DFT results

calcite-type indium borate (101̄4), against: InP
functional: r2SCAN+rVV10
semilocal ionisation energy: 7.66 eV
semilocal electron affinity: 4.04 eV